Calculated properties

Task: estimate the DFT (PBE) result for VGaAg2Te4 (I-4) (uniaxial [001] strain of +3%).
Answer: magnetic moment 0.25 μB/atom

Task: estimate the DFT (PBE) result for Co4Mn2Mo6C (Fd-3m).
Answer: magnetic moment 0.20 μB/atom